DFT results

crystal & symmetry & case & functional & DOS within ~0.2 eV of E$_F$ [states/eV per atom] \\
\hline
Sn$_2$InPd$_3$ & Cmcm & (110) slab, 12.2 Å film & HISS & 0.383 \\
Ga$_2$Zr$_2$La & I4/mmm & (100) slab, 4.3 Å film & DFT-r2SCAN & 1.615 \\
BaIr2 & P4332 & (001) surface, 5.0 Å film & DFT-PBEsol & 0.946 \\
PtSbTe & P213 & (001) surface, 13.1 Å film & r2SCAN+SOC & 0.310 \\